Computed values

tantalum(III) nitride (space group Fm3̄m), randomly distributed substitutional C on N sites, 5.8 per 100 lattice sites, or 12% of the N sites / PBEsol (remark: the perfect host distorts too; part may come from the host's own distortion) / rms displacement u_rms of atoms from their lattice sites: 0.14 Å / largest principal strain against the perfect crystal at equal volume (in any cell, uncertain by up to 2 points): 2.2 %
wurtzite AlN with Zn on 25% of the cation sites and Hf on 25% of the cation sites, stress-free, one quasi-random Al24Zn12Hf12N48 cell, uniform polarization reversal through the layered hexagonal structure / LDA (remark: the same calculation in r2SCAN+rVV10 missed its lab check; real films switch at far lower fields) / intrinsic Ec from the steepest slope of the path (forward): 11.7 MV/cm / Ec,int from the path's maximum slope, backward direction: 12.7 MV/cm
amorphous In-Ga oxide (In:Ga = 1:2), O atom (bonded to 2 In and 1 Ga; 2.71 Å from the defect) at an O vacancy holding one H (charge +1; as H on metal; the missing O was bonded to 1 In and 2 Ga; nearest metals Ga at 1.9 Å, Ga at 2.0 Å, In at 2.3 Å, In at 3.3 Å and Ga at 3.5 Å) / HSE06 on r2SCAN geometries (remark: such values missed their lab check; a learned potential made the glass) / ¹⁷O C_Q: 4.21 MHz
gaseous CuO, name: copper monoxide / ωB97M-V//ωB97X-D3(BJ) / lowest-energy spin multiplicity: 2